Calculated properties

## SrMgS2O8 (space group R-3, no. 148)
GGA-PBEsol results
bulk modulus: 60 GPa

## Mg3Zr (space group P4/mmm, no. 123)
GGA-PBEsol results
elastic-constant Debye temperature T_D: 380.7 K

## ordered Si0.5Sn0.5 (space group P-4m2, no. 115)
HSE06 hybrid DFT results
remark: doubtful: it includes the strain energy of another functional's geometry
formation energy: 0.17 eV per atom

## Sr2In2O5 (space group I-42m, no. 121)
GW (G₀W₀@r2SCAN) results
theoretical bandgap energy: 3.02 eV

## ZnTe (zinc telluride), [001] axis strained uniaxially by -1.2%
HSE06 hybrid DFT results
theoretical bandgap energy: 2.21 eV
experiment: unstrained ZnTe (F-43m): band gap 2.3 eV (bulk)

## SrZrN2 (space group R-3m, no. 166)
GLLB-SC results
theoretical bandgap energy: 1.74 eV

## ordered Ga0.25Al0.75N (space group C2/m, no. 12), (001) in-plane biaxial strain of -1%
OFR2 results
volume per atom: 8.5 Å³ per atom

## ordered GaP0.8Sb0.2 (space group R3m, no. 160)
HSE06 hybrid DFT results
formation energy: -0.41 eV per atom

## LuRhAu2 (space group P4/mmm, no. 123), at the lattice parameters of ScRhAu2
r2SCAN meta-GGA results
DOS within ~0.2 eV of E_F: 0.133 states/eV per atom

## LaPdSi (space group P-6m2, no. 187), [1-100] axis strained uniaxially by -1.2%
vdW-DF-cx results
remark: doubtful: it relaxed to a cell whose proportions differ from the given one's by over 8%
DOS within ~0.2 eV of E_F: 0.789 states/eV per atom
avg. Fermi velocity v_F: 3.511 10⁵ m/s
strain energy E_s: 0.578 meV per atom
uniaxial stress (tension positive): -0.594 GPa

## CaAgCuSi2 (space group I-4m2, no. 119), 3 GPa
GGA-PBEsol results
theoretical bandgap energy: 0.00 eV

## MgCd3ZnTe5 (space group R3m, no. 160)
PET-OMat-S (machine-learned potential) results
G_VRH: 13.38 GPa
Hill-averaged Young's modulus: 35.64 GPa
single-crystal elastic constant C11: 55.61 GPa
single-crystal elastic constant C12: 25.80 GPa
single-crystal elastic constant C13: 22.65 GPa
single-crystal elastic constant C33: 63.74 GPa